## Ga2Ni3Ta (space group P4/mmm, No. 123)
PET-OMat-S (machine-learned potential) results
volume: 13.0 Å³ per atom

## RhRuHf2 (space group P4/mmm, No. 123), superlattice, 1/1 stacking
PBEsol results
energy of formation: -0.80 eV per atom